Si(100)-(2×1), with one H on each dimer atom, loss peak (mostly the Si-H stretch of SiH bonded to three Si) in the infrared difference spectrum (after less before, reacting groups only, field normal to the surface, 20 cm-1 line width) of the step Si-H* + Si(nPr)Cl3 → Si-Si(nPr)Cl2* + HCl, 1.2 nm² cell by r2SCAN+rVV10 (remark: not checked against measurements; this method's intensities are noisy on Si and Ge, and weak ones by twofold or more; the product may have lower forms) -> infrared intensity lost (per cell, as that of one line of the same height) 53 km/mol
α-cristobalite SiO₂(101) at a coverage of 4.9 NH₂ nm⁻², loss peak (mostly the scissor of NH2 bonded to Si; the higher in wavenumber of 2 such) in the infrared difference spectrum (after less before, reacting groups only, field normal to the surface, 20 cm-1 line width) of the step N-H* + Hf(NEtMe)4 → N-Hf(NEtMe)3* + HNEtMe, 1.6 nm² cell by r2SCAN+rVV10 (remark: not checked against measurements; one of several forms of this termination; the product may have lower forms) -> infrared intensity lost (per cell, as that of one line of the same height) 18 km/mol
hydroxylated monoclinic HfO2(-111), with 2.3 terminal OH and 2.3 bridging OH per nm², loss peak (mostly the O-H stretch of hydrogen-bonded OH bonded to two Hf) in the infrared difference spectrum (after less before, reacting groups only, field normal to the surface, 20 cm-1 line width) of the step O-H* + HfBr4 → O-HfBr3* + HBr, 1.3 nm² cell by r2SCAN+rVV10 (remark: not checked against measurements; the product may have lower forms) -> infrared intensity lost (per cell, as that of one line of the same height) 75 km/mol
(0001) surface of β-Si₃N₄ bearing 6.0 NH₂ and 6.0 NH per square nanometer, loss peak (mostly the scissor of NH2 bonded to Si) in the infrared difference spectrum (after less before, reacting groups only, field normal to the surface, 20 cm-1 line width) of the step N-H* + SiMe3Cl → N-SiMe2Cl* + CH4, 1.5 nm² cell by r2SCAN+rVV10 (remark: not checked against measurements; the product may have lower forms) -> infrared intensity lost (per cell, as that of one line of the same height) 51 km/mol
hydroxylated α-Al₂O₃(0001) surface with 15.3 bridging OH groups per nm², loss peak (mostly the O-H stretch of OH bonded to two Al; the higher in wavenumber of 2 such) in the infrared difference spectrum (after less before, reacting groups only, field normal to the surface, 20 cm-1 line width) of the step O-H* + SiMe3Cl → O-SiMe3* + HCl, 1.4 nm² cell by r2SCAN+rVV10 (remark: not checked against measurements; the product may have lower forms) -> infrared intensity lost (per cell, as that of one line of the same height) 29 km/mol
clean (0001) surface of ruthenium, loss peak (mostly the C-H stretch of CH3 bonded to Ru and Si; the lower in wavenumber of 2 such) in the infrared difference spectrum (after less before, reacting groups only, field normal to the surface, 20 cm-1 line width) of the step Cl* + SiMe3* → SiMe3Cl (earlier: SiMe3Cl dissociates at its bond to Cl), 1.0 nm² cell by r2SCAN+rVV10 (remark: not checked against measurements; the product may have lower forms) -> infrared intensity lost (per cell, as that of one line of the same height) 1.3 km/mol